crystal & space group & case & observed & method & result \\
\hline
MgSO$_{4}$ & #82 & under uniaxial strain of -1% in the [001] direction & unstrained MgSO4 (orthorhombic): density = 2.93 g/cm³ (observed density) & HSE & length of lattice vector a 5.271 Å; cell length c 7.577 Å; theoretical density 1.898 g/cm³; mean nearest-neighbour distance 1.536 Å; min. O–1NN distance 1.458 Å; largest O–ligand distance in the first coordination shell 1.458 Å \\
SiS$_{2}$ & #33 & -0.75% isotropic strain within the (001) plane & unstrained SiS2 (orthorhombic, Ibam): density = 2.02 g/cm³ & HSE & length of lattice vector a 5.850 Å; b-axis lattice constant 7.818 Å; cell length c 5.808 Å; theoretical density 2.306 g/cm³; mean nearest-neighbour distance 2.125 Å; min. S–1NN distance 2.124 Å \\